Simulation summary

| crystal | space group | theory | remark | mixing energy relative to KTaO₃ and KNbO₃ in the Pm3̄m structure [meV per atom] |
|---|---|---|---|---|
| cubic K₂TaNbO₆ | Fm3̄m | DFT (PBE) | doubtful: the cell and its end members may not have kept one structure | 0.444 |